Computed values

crystal, symmetry, case, functional, remark, result
tetragonal Mg3Rh2Cu, "P4/mmm, tetragonal", "(110) face, 8.9 Å thick", optB88-vdW, doubtful: it includes the strain energy of another functional's geometry, surface energy per unit area 1.61 J/m²
HgZnSe2, P3m1, -, SCAN0, -, calculated widest DOS gap near the Fermi level E_F 1.211 eV; calculated E_LUMO − E_HOMO 1.211 eV
hexagonal Hf3V2Ge3, "P63/mcm, hexagonal", "substitutional Ta on the Hf site (Ta_{Hf}), on 1 of 12 sublattice sites", vdW-DF2, -, density of states N(E) averaged over approximately E_F ± 0.4 eV 0.643 states/eV per atom
tetragonal BaPt2As2, "I4/mmm, tetragonal", "(100) face, 8.9 Å thick", vdW-DF3-opt2, -, work function Φ 4.13 eV